Calculated properties

compound, space group, case, theory, remark, formation energy [eV per atom]
Ag3Al2Au3, P-62m, -, r²SCAN, doubtful: it includes the strain energy of another functional's geometry, -0.23
O3SnZn, Pnma, -, GGA-PBEsol, -, -1.59
Mo2S6Te2WZr, Cm, -, r2SCAN+D3(BJ), -, -0.92
AuInTe2, Pccm, "two-dimensional structure, layer count 1", r2SCAN+rVV10, -, -0.14